Computed values

PbGeSn2Se3Te (Amm2) / DFT-HSE06 / calculated energy band gap: 0.75 eV
intermetallic Ru2RhAl3 (P4/mmm, no. 123), neutral V_{Al} (next to 8 Ru), 24-atom cell, chemical potentials of the pure elements / MACE-MPA-0 (machine-learned potential) / defect formation energy: 4.06 eV
intermetallic FeZn2 (001) (I41/amd, no. 141), 5.4 Å slab / HSEsol / calculated energy band gap: 0.00 eV
Ta10W (C2/m), (001) surface, 18.5 Å film / r2SCAN+D3(BJ)-ATM (remark: doubtful: it includes the strain energy of another functional's geometry) / surface energy: 3.24 J m⁻²
tantalum tungsten nitride (TaW3N4) (P-6m2, no. 187) / DFT-PBEsol / K_0: 393 GPa
2Ha-tantalum(IV) selenide, Sr_{Ta}, 1/8 substitution / PET-MAD-S 1.6 (machine-learned potential) (remark: doubtful: it includes the strain energy of another functional's geometry) / substitution energy: 1.30 eV
Y3Pt8Cu (Cm) / DFT-PBEsol / DOS within ~0.4 eV of E_F: 0.577 states/eV per atom
triiron tetraoxide (Fe3O4) (Amm2, no. 38), Bi_{Fe} (site 1 of 2), 1/18 substitution / HSE03 / total spin moment m_s of the cell: 5 μB / highest spin moment of any atom: 4.097 μB
intermetallic BaSr2In3, thin (101)-oriented layer, roughly 8 Å in thickness, a {310} face of the cubic parent, outermost indium substituted with aluminum / DFT-r2SCAN / DOS within ~0.2 eV of E_F: 0.586 states/eV per atom
Pd2AuSn4 (C2/m) / DFT-PBEsol / DOS within ~0.2 eV of E_F: 0.360 states/eV per atom
MgScCu4 (F-43m), neutral Sc-on-Mg antisite, 48-atom cell / DFT-r2SCAN / DOS within ~0.4 eV of E_F: 0.519 states/eV per atom
La2YSnN (P2/m), Zr substituting for Y, 1 in 6 / DFT-r2SCAN / DOS within ~0.4 eV of E_F: 0.716 states/eV per atom
silver mercury gallium telluride (AgHg2GaTe4) (I-42m, no. 121), Sb_{Te}, 1/16 substitution / WC (remark: doubtful: it includes the strain energy of another functional's geometry) / substitution energy: 0.81 eV
Co3PdN (Pm-3m), neutral Pd vacancy, 40-atom cell / DFT-r2SCAN / mean radial shift ⟨Δr⟩ of the defect's first neighbours (negative if inward): -0.002 Å / maximum host-atom displacement Δr_max: 0.023 Å
ordered WS1.5Te0.5 (P3m1, no. 156), P_{S} (site 2 of 6), 1/18 substitution / PET-OMAD-S+D3(BJ) (machine-learned potential) / substitution energy: 1.28 eV
intermetallic BaCaMg4Bi4 (Cmmm, no. 65) / DFT-HSE06 / average distance between Ca and its 8 nearest neighbours: 3.722 Å
hafnium zirconium titanium nitride (HfZr4TiN6) (P4mm, no. 99), Se_{N} (site 6 of 6), 1/24 substitution / DFT-PBEsol / DOS within ~0.4 eV of E_F: 0.360 states/eV per atom
intermetallic MoPt (101) (P4/mmm, no. 123), 11.3 Å slab / DFT-HSE06 / DOS within ~0.2 eV of E_F: 0.720 states/eV per atom
Mg8LaAg4 (I4/mmm) / DFT-r2SCAN / lattice parameter a: 9.906 Å / c: 5.606 Å
gallium aluminum telluride (GaAl2Te3) (C2/m, no. 12), two-dimensional (2D) nanosheet, 2 layers thick / HISS / E_vac − E_VBM: 5.62 eV
intermetallic Zr2Ta3Ir (P63/mmc, no. 194), neutral V_{Zr}, supercell of 36 atoms / DFT-PBEsol (remark: doubtful: the average over energy may be far from the value at the Fermi level itself, and can even change the other way) / DOS within ~0.4 eV of E_F: 0.888 states/eV per atom
intermetallic FeNi2W (P4/mmm, no. 123), Mn_{Fe}, dopant: Mn, 12.5% / r2SCAN+rVV10 / DOS within ~0.4 eV of E_F: 0.741 states/eV per atom
Sc2VAlO6 (R3), N substituting for O (site 2 of 2), 16.7% N / PBEsol+SOC / total spin moment m_s of the cell: 0.999 μB / highest spin moment of any atom: 0.943 μB / largest orbital moment magnitude on any atom: 0.018 μB
Ag4Zn2Al (Cmmm) / DFT (LDA) (remark: doubtful) / DOS within ~0.4 eV of E_F: 0.275 states/eV per atom